Computed values

compound; symmetry; system; theory; result
Zr2CoNi; P21/m; (010) surface, 8.0 Å film; PET-OMat-S (machine-learned potential); surface energy 1.77 J/m²
rutile vanadium dioxide; P4_2/mnm, tetragonal; -; HSE03; largest spin moment on one atom 1.038 μB